With AMSET (on HSE06's bands), we obtain for FeGeSi30 (P1) a μ_n (photodiode) of 288.1 cm²/(V s) and a mobility μ_p of holes in the photodiode material of 4164.3 cm²/(V s). Calculations on KNaZn2As2 (P-3m1) (wavelength: 630, thickness: 600, diameter: 10, bias: 0.5, gap: HSE06, bands: semilocal) with AMSET (on r2SCAN's bands) yield a μ_n (photodiode) of 541.0 cm²/(V s) and a mobility μ_p of holes in the photodiode material of 112.7 cm²/(V s). Calculations on SrSnS2 (Pm) (wavelength: 580, thickness: 500, diameter: 5, bias: 0, gap: HSE06, bands: semilocal) with AMSET (on r2SCAN's bands) yield a μ_n (photodiode) of 123.3 cm²/(V s) and a mobility μ_p of holes in the photodiode material of 104.9 cm²/(V s). With AMSET (on HSE06's bands), we obtain for Rh2Sn3S3 (R-3) (wavelength: 980, thickness: 1500, diameter: 20, bias: 2, gap: HSE06, bands: hse06) a μ_n (photodiode) of 36.5 cm²/(V s) and a mobility μ_p of holes in the photodiode material of 357.2 cm²/(V s). With AMSET (on HSE06's bands), we obtain for MgGe4S2 (R-3m) (wavelength: 850, thickness: 1500, diameter: 30, bias: 3, gap: HSE06, bands: hse06) a μ_n (photodiode) of 1282.9 cm²/(V s) and a mobility μ_p of holes in the photodiode material of 554.0 cm²/(V s). Calculations on bixbyite thulium oxide (wavelength: 213, thickness: 1200, diameter: 40, bias: 3, gap: HSE06, bands: semilocal, hole mobility: 3.5) with AMSET (on r2SCAN's bands) (remark: with an input set by hand) yield a μ_n (photodiode) of 112.2 cm²/(V s). Calculations on scheelite-type NaIO4 (I41/a) (wavelength: 248, thickness: 2000, diameter: 80, bias: 5, gap: HSE06, bands: semilocal) with AMSET (on r2SCAN's bands) yield a μ_n (photodiode) of 18.4 cm²/(V s) and a mobility μ_p of holes in the photodiode material of 0.8 cm²/(V s). Calculations on Cd4SeS3 (P-43m) (wavelength: 405, thickness: 500, diameter: 20, bias: 1.2, gap: HSE06, bands: semilocal, shift: 0.51) with AMSET (on r2SCAN's bands) (remark: with an input set by hand) yield a μ_n (photodiode) of 332.9 cm²/(V s) and a mobility μ_p of holes in the photodiode material of 20.6 cm²/(V s). With AMSET (on r2SCAN's bands), we obtain for GaAlSe3 (Cm) (wavelength: 470, thickness: 400, diameter: 20, bias: 0.8, gap: HSE06, bands: semilocal) a μ_n (photodiode) of 156.8 cm²/(V s) and a mobility μ_p of holes in the photodiode material of 20.9 cm²/(V s). Calculations on CuBe2InSe4 (I-42m) (wavelength: 429, thickness: 400, diameter: 20, bias: 0.8, gap: HSE06, bands: semilocal) with AMSET (on r2SCAN's bands) yield a μ_n (photodiode) of 388.2 cm²/(V s) and a mobility μ_p of holes in the photodiode material of 51.1 cm²/(V s). Calculations on CsGeCl3 (P21/c) with AMSET (on r2SCAN's bands) yield a μ_n (photodiode) of 6.9 cm²/(V s) and a mobility μ_p of holes in the photodiode material of 2.5 cm²/(V s). Calculations on HgGe2O5 (Pbam) (wavelength: 355, thickness: 2000, diameter: 80, bias: 5, gap: HSE06, bands: semilocal, hole mobility: 12.3) with AMSET (on r2SCAN's bands) (remark: with an input set by hand) yield a μ_n (photodiode) of 239.6 cm²/(V s). Calculations on MgSnN2 (P4/m) (wavelength: 470, thickness: 500, diameter: 20, bias: 1.2, gap: HSE06, bands: semilocal) with AMSET (on r2SCAN's bands) yield a μ_n (photodiode) of 820.8 cm²/(V s) and a mobility μ_p of holes in the photodiode material of 47.2 cm²/(V s). With AMSET (on r2SCAN's bands), we obtain for zirconium tungstate (C2/m) (wavelength: 193, thickness: 1200, diameter: 40, bias: 3, gap: HSE06, bands: semilocal) a μ_n (photodiode) of 14.0 cm²/(V s) and a mobility μ_p of holes in the photodiode material of 3.2 cm²/(V s). With AMSET (on r2SCAN's bands), we obtain for ilmenite-type TlSbO3 (wavelength: 355, thickness: 2000, diameter: 80, bias: 5, gap: HSE06, bands: semilocal) a μ_n (photodiode) of 4.2 cm²/(V s) and a mobility μ_p of holes in the photodiode material of 12.4 cm²/(V s). Calculations on CsZnInAs2 (P42/mmc) with AMSET (on HSE06's bands) yield a μ_n (photodiode) of 61.5 cm²/(V s) and a mobility μ_p of holes in the photodiode material of 16.9 cm²/(V s). With AMSET (on r2SCAN's bands), we obtain for La2ZnSnO6 (P21/c) (wavelength: 193, thickness: 2000, diameter: 50, bias: 3, gap: HSE06, bands: semilocal) a μ_n (photodiode) of 50.0 cm²/(V s) and a mobility μ_p of holes in the photodiode material of 9.6 cm²/(V s). Calculations on Al32O47 (C2) (wavelength: 193, thickness: 2000, diameter: 50, bias: 3, gap: HSE06, bands: semilocal) with AMSET (on r2SCAN's bands) yield a μ_n (photodiode) of 264.0 cm²/(V s) and a mobility μ_p of holes in the photodiode material of 17.0 cm²/(V s). With AMSET (on r2SCAN's bands), we obtain for NaTlCl2 (R-3m) (wavelength: 193, thickness: 2000, diameter: 80, bias: 5, gap: HSE06, bands: semilocal) a μ_n (photodiode) of 6.8 cm²/(V s) and a mobility μ_p of holes in the photodiode material of 3.6 cm²/(V s). Calculations on Sr3PbS4 (Pm-3m) (wavelength: 580, thickness: 500, diameter: 5, bias: 0, gap: HSE06, bands: semilocal) with AMSET (on r2SCAN's bands) yield a μ_n (photodiode) of 132.9 cm²/(V s) and a mobility μ_p of holes in the photodiode material of 103.6 cm²/(V s). Calculations on magnesium silicon arsenide (C222) (wavelength: 850, thickness: 600, diameter: 5, bias: 1.2, gap: HSE06, bands: hse06, shift: -0.3) with AMSET (on HSE06's bands) (remark: with an input set by hand) yield a μ_n (photodiode) of 665.1 cm²/(V s) and a mobility μ_p of holes in the photodiode material of 305.7 cm²/(V s). With AMSET (on r2SCAN's bands), we obtain for Bi2MgO2F4 (P21/c) (wavelength: 248, thickness: 2000, diameter: 80, bias: 5, gap: HSE06, bands: semilocal) a μ_n (photodiode) of 12.0 cm²/(V s) and a mobility μ_p of holes in the photodiode material of 0.4 cm²/(V s). With AMSET (on r2SCAN's bands), we obtain for TlInAl2As4 (I-4) (wavelength: 630, thickness: 600, diameter: 10, bias: 0.5, gap: HSE06, bands: semilocal) a μ_n (photodiode) of 2154.0 cm²/(V s) and a mobility μ_p of holes in the photodiode material of 98.1 cm²/(V s). Calculations on Bi12O17(CO3) (R3) (wavelength: 248, thickness: 2000, diameter: 50, bias: 3, gap: HSE06, bands: semilocal) with AMSET (on r2SCAN's bands) yield a μ_n (photodiode) of 9.8 cm²/(V s) and a mobility μ_p of holes in the photodiode material of 1.0 cm²/(V s).